formula & space group & case & method & remark & surface energy γ [J m⁻²] \\
\hline
Sn$_2$PbO$_3$(010) surface & P2$_1$/m, no. 11 & 7.9 Å film & MACE-MPA-0 (machine-learned potential) & - & 0.44 \\
AlB2-type ScB2 & P6/mmm & (11-20) surface, 6.3 Å film & LDA & doubtful: it includes the strain energy of another functional's geometry & 3.65 \\
ordered Cd$_{0.25}$Zn$_{0.75}$O(11$\bar{2}$0) surface & P3m1, no. 156 & 6.6 Å film & r²SCAN & doubtful: it includes the strain energy of another functional's geometry & 0.95 \\
ordered Mg$_{0.5}$Zn$_{0.5}$O(010) surface & Cm, no. 8 & 4.9 Å film & LDA & - & 1.66 \\
CoRu & R-3m & (11-20) surface, 7.7 Å film & r²SCAN & doubtful: it includes the strain energy of another functional's geometry & 2.52 \\
GaBNP & R3m & (11-20) surface, 9.6 Å film & PBE & - & 1.19 \\
NiCoFe(100) surface & I4mm, no. 107 & 6.1 Å film & r²SCAN & doubtful: it includes the strain energy of another functional's geometry & 2.50 \\
AuSbTe2 & R3m & (11-20) surface, 6.2 Å film & PET-OMAD-S (machine-learned potential) & - & 0.43 \\